Calculated properties

- RhCo (space group P-6m2): LDA (remark: doubtful: it includes the strain energy of another functional's geometry) E_f 0.10 eV/atom
- (11-20)-oriented AlInO3 surface (space group R3c), t_film = 5.2 Å: PBE average nearest-neighbor distance 1.928 Å, film thickness (nucleus to nucleus) 4.379 Å, shortest interatomic contact 1.846 Å
- YNbSe4 (space group P2/m): PBE+D3(BJ) calculated bandgap 0.00 eV
- (111)-oriented L12 NbCo3 surface (space group Pm-3m), t_film = 4.1 Å: MACE-MPA-0 (machine-learned potential) E_surf 2.18 J/m2